[HSE06@PBE] Sr3HfZr2O9 in P4/mmm, #123: calculated smallest direct gap = 5.610 eV
[LDA] W2Mo2S7Se in P3m1, #156, at 1.5 GPa: calculated smallest direct gap = 1.130 eV